Calculated properties

Crystal & Symmetry & Method & Density [g/cm3] & Crystal binding energy relative to isolated atoms [eV atom⁻¹] & Fermi-level density of states [per eV per atom] \\
\hline
Hf3Nb2Fe5Sb5 & Imm2 & r²SCAN & 9.68 & 4.83 & 0.61 \\